Mg4PdAl (I422), (100) surface plane, 10.1 Å film
functional: r²SCAN+rVV10
remark: doubtful
density of states within about 0.2 eV of the Fermi level: 0.425 states/eV per atom

Pt3Au2Cu4 (C2/m), (100) surface plane, 12.0 Å film
functional: HSE06
remark: doubtful
density of states within about 0.2 eV of the Fermi level: 0.242 states/eV per atom

Ti2Ga (Cmcm), (001) surface plane, 6.8 Å film
functional: r²SCAN
density of states within about 0.2 eV of the Fermi level: 1.375 states/eV per atom

La5Ir2 (C2/c), (001) surface, 10.9 Å film
functional: PBEsol
density of states within about 0.2 eV of the Fermi level: 1.171 states/eV per atom

Ni2AgCuAl6 (P3m1)
functional: vdW-DF-cx
density of states within about 0.2 eV of the Fermi level: 0.201 states/eV per atom

Zr4NbC4 (I4/m)
functional: MGGAC
density of states within about 0.2 eV of the Fermi level: 0.471 states/eV per atom

BaMg2Ge2 (I4/mmm)
functional: r²SCAN+SOC
density of states within about 0.2 eV of the Fermi level: 0.236 states/eV per atom

hexagonal zirconium(II) oxide (P-62m), (10-11) surface plane, 7.8 Å film
functional: PBEsol
density of states within about 0.2 eV of the Fermi level: 0.367 states/eV per atom

TaRh2Al (P4/mmm), (110) surface plane, 10.2 Å film
functional: r²SCAN+SOC
density of states within about 0.2 eV of the Fermi level: 0.649 states/eV per atom

Ru2Co5, (0001) thin film, about 14 Å thick ({111} on the underlying cubic axes), with Fe for the outermost Ru
functional: HISS
density of states within about 0.2 eV of the Fermi level: 0.207 states/eV per atom
spin polarisation near the Fermi level: 2.26 %
largest spin moment on one atom: 3.281 μB

Ir3Zn (I4/mmm), (100) surface plane, 9.6 Å film
functional: HSE06
density of states within about 0.2 eV of the Fermi level: 0.710 states/eV per atom

La6CN2 (P-1)
functional: r²SCAN
density of states within about 0.2 eV of the Fermi level: 0.831 states/eV per atom

CaIrGaAl (R3m), (11-20) surface plane, 12.8 Å film
functional: r²SCAN
density of states within about 0.2 eV of the Fermi level: 0.425 states/eV per atom

Co2Zn2Ga (P4/mbm), (100) surface plane, 5.9 Å film
functional: r²SCAN
remark: doubtful: this method may have relaxed the cell to another structure than the given one
density of states within about 0.2 eV of the Fermi level: 0.544 states/eV per atom
spin polarisation near the Fermi level: -21.49 %
largest spin moment on one atom: 1.864 μB

YPt2Sn, (10-10) thin film, about 12 Å thick, with Ni for the outermost Pt
functional: optPBE-vdW
density of states within about 0.2 eV of the Fermi level: 0.528 states/eV per atom

ordered Sr0.5Ca2.5Mg2 (P4/mmm)
functional: HSE06
density of states within about 0.2 eV of the Fermi level: 0.788 states/eV per atom

YCo4Sn6 (I-42m), (001) surface plane, 9.3 Å film
functional: r²SCAN+rVV10
density of states within about 0.2 eV of the Fermi level: 0.649 states/eV per atom

HfTaS2Se2 (Cm), 2D sheet, 1 layer
functional: r²SCAN+D3(BJ)
density of states within about 0.2 eV of the Fermi level: 0.380 states/eV per atom

Ti4MoC4 (I4/m), (100) surface plane, 10.1 Å film
functional: r²SCAN+SOC
density of states within about 0.2 eV of the Fermi level: 0.438 states/eV per atom

Nb3W4Mo (P4mm), (110) surface plane, 4.5 Å film
functional: r²SCAN
density of states within about 0.2 eV of the Fermi level: 1.204 states/eV per atom

TiVZn4 (P4/mmm), (110) surface plane, 3.8 Å film
functional: PBEsol+SOC
remark: doubtful
density of states within about 0.2 eV of the Fermi level: 0.867 states/eV per atom

LaNiAu2 (Cmcm), (001) surface plane, 7.5 Å film
functional: r²SCAN+rVV10
density of states within about 0.2 eV of the Fermi level: 0.624 states/eV per atom

KAgF5, (100) thin film, about 13 Å thick (on the ordered crystal's own axes), with Br for the outermost F
functional: r²SCAN
density of states within about 0.2 eV of the Fermi level: 0.332 states/eV per atom

Hf2Mo3Ge4 (P2_1/c), (100) surface plane, 12.8 Å film
functional: HSE06
density of states within about 0.2 eV of the Fermi level: 0.433 states/eV per atom